## KH2OCl in Cmcm, no. 63
HSE06 results
theoretical direct gap Eg,dir: 6.600 eV

## Sc2Ge2O5 in P-3m1
GW (G0W0 from PBE) results
theoretical direct gap Eg,dir: 1.488 eV